Computed values

ThNI (space group R-3m)
functional: HSE06
theoretical energy gap: 2.77 eV